Q: What does optB88-vdW//rev-vdW-DF2 give for cyclo[CH(CH2CH3)CH2CH2CH2CH2] adsorbed on Co(0001) (remark: the same calculation in rev-vdW-DF2 missed its lab check)?
A: The E_ads (negative if bound) is -0.85 eV and the formation energy (reference species: CH4(g), H2(g)) is 3.80 eV.

Task: estimate the r²SCAN+rVV10 result for Zr(NEtMe)4 adsorbed on bare anatase TiO2(101) (0.52 intact molecules per nm²) (remark: not checked against measurements; partly dissociated, with a bond stretched by over 18%).
Answer: adsorption energy E_ads (negative = exothermic) -3.27 eV

Task: estimate the r²SCAN+rVV10//rev-vdW-DF2 result for C2H2 on the (111) surface of nickel (remark: the same calculation in rev-vdW-DF2 missed its lab check).
Answer: E_ads (negative if bound) -2.99 eV and formation energy (reference species: CH4(g), H2(g)) 1.92 eV

Q: What does RPBE-D3//r²SCAN+rVV10 give for octafluorocyclobutane adsorbed on β-Si3N4(0001) with 6.0 F and 6.0 NH per nm² (0.67 intact molecules per nm²) (remark: not checked against measurements)?
A: The adsorption energy E_ads (negative = exothermic) is -0.28 eV.

Q: What does r²SCAN+rVV10//rev-vdW-DF2 give for CpH adsorbed on Si-terminated MnP-type RhSi(011) (axes b < a < c) (remark: the same calculation in rev-vdW-DF2 missed its lab check)?
A: The E_ads (negative if bound) is -2.01 eV and the formation energy (reference species: CH4(g), H2(g)) is 4.76 eV.

Task: estimate the RPBE-D3//r²SCAN+rVV10 result for MeOH adsorbed on GaN(0001), with NH2 on three in four of the top Ga atoms and NH3 on the rest (0.95 intact molecules per nm²) (remark: not checked against measurements; the slab has an unscreened polarization field).
Answer: adsorption energy E_ads (negative = exothermic) -0.38 eV

Task: estimate the optB88-vdW//rev-vdW-DF2 result for MoCl3 on the Si-terminated (110) surface of Mo3Si (remark: the same calculation in rev-vdW-DF2 missed its lab check).
Answer: E_ads (negative if bound) -4.09 eV and E_form (ref. Mo(s), HCl(g), H2(g)) -3.30 eV

Q: What does rev-vdW-DF2 give for Ru(CH2CHCHCH2)(PhEt) adsorbed on Ru(0001) precovered with 1.3 PhEt per nm² (1.59 nm² cell, PhEt: ethylbenzene) (remark: this method missed its lab check on clean surfaces)?
A: The E_ads (negative if bound) is -2.61 eV and the adsorption energy relative to that on the clean surface (positive = destabilized) is 0.78 eV.